Compound  Space group  Method  Eg(HSE06) − Eg(HSE06+SOC) [eV]
In2BiSe  I41/amd  HSE06 with spin-orbit coupling  0.00